compound & symmetry & case & method & slab thickness between the outermost non-H nuclei [angstrom] & shortest distance between non-H atoms [angstrom] \\
\hline
3C-SiC(110) & F$\bar{4}$3m & H-capped slab of thickness 4.6 Å & r²SCAN & 3.057 & 1.868 \\
4H-Ge(10$\bar{1}$0) & - & H-capped slab of thickness 13.9 Å & r²SCAN & 12.58 & 2.436 \\
wurtzite SiGe(10$\bar{1}$0) & P6$_{3}$mc & H-capped slab of thickness 10.2 Å & GGA-PBEsol & 7.828 & 2.390 \\
Si$_{3}$Ge$_{2}$Sn(11$\bar{2}$0) & P3m1 & H-capped slab of thickness 4.1 Å & GGA-PBE & 2.217 & 2.359 \\
Sn2SiGe3 & P3m1 & (11-20) surface, 4.2 Å film, hydrogen-capped & GGA-PBEsol & 2.230 & 2.385 \\
SnGe(11$\bar{2}$0) & R$\bar{3}$m & H-capped slab of thickness 8.5 Å & LDA & 6.729 & 2.451 \\
C(10$\bar{1}$1) & R$\bar{3}$ & H-capped slab of thickness 4.0 Å & GGA-PBEsol & 3.076 & 1.454 \\
Sn$_{2}$GeSi(110) & C2/m & H-capped slab of thickness 6.1 Å & GGA-PBE & 4.650 & 2.364 \\
diamond cubic Si(001) & Fd$\bar{3}$m & H-capped slab of thickness 5.4 Å & GGA-PBEsol & 4.025 & 2.339 \\
GeSi3 & Pmn21 & (100) surface, 3.9 Å film, hydrogen-capped & r²SCAN & 1.931 & 2.335 \\
Si$_{2}$GeSn(11$\bar{2}$0) & R3m & H-capped slab of thickness 4.1 Å & GGA-PBEsol & 2.106 & 2.339 \\
SiSn(100) & Imm2 & H-capped slab of thickness 8.4 Å & GGA-PBEsol & 6.516 & 2.343 \\
SnSi$_{2}$Ge$_{3}$(100) & I$\bar{4}$m2 & H-capped slab of thickness 8.1 Å & r²SCAN & 6.217 & 2.382 \\
Si$_{3}$GeSn$_{2}$(100) & Imm2 & H-capped slab of thickness 6.1 Å & GGA-PBEsol & 4.322 & 2.341 \\
SnGe$_{3}$(001) & C2/m & H-capped slab of thickness 14.3 Å & GGA-PBEsol & 13.02 & 2.481 \\